[r2SCAN meta-GGA] Lu10Mn13C18 [#217] (remark: the magnetic order is undecided): magnetic moment = 0.12 μB/atom
[r2SCAN meta-GGA] BiCuF6 [R-3m]: magnetic moment = 0.00 μB/atom
[r2SCAN meta-GGA] Al3O3(PO4) [#160]: magnetic moment = 0.00 μB/atom
[GGA-PBE] α-CaAlF5: magnetic moment = 0.00 μB/atom
[r2SCAN meta-GGA] Hf3Cu4Ge2 [P-62m]: magnetic moment = 0.00 μB/atom
[GGA-PBE] Zr6BSe3 [#182]: magnetic moment = 0.00 μB/atom
[r2SCAN+D4] NbI3 [Pmmn]: magnetic moment = 0.00 μB/atom
[GGA-PBE] Rb2Li4Ba3H11 [#139]: magnetic moment = 0.00 μB/atom